Formula	System	Theory	Remark	¹⁷O NMR quadrupolar coupling parameter C_Q [MHz]
amorphous InGaZnO4 (cooled at 270 K/ps)	O atom (bonded to 1 Ga and 2 Zn; 1.99 Å from the defect) at an O vacancy holding two H (charge +2; as one H on metal and a hydroxyl; the missing O was bonded to 2 In, 1 Ga and 1 Zn; nearest metals Ga at 1.7 Å, Zn at 2.2 Å, In at 2.3 Å, In at 2.3 Å and In at 3.7 Å)	HSE06 on r²SCAN geometries	such values missed their lab check; a learned potential made the glass	4.64